{"compound": "silver copper sulfide (AgCuS)", "space_group": "Cmcm", "system": "(100) slab, film thickness 5.8 Å", "method": "DFT-PBE", "electron affinity χ [eV]": 3.76}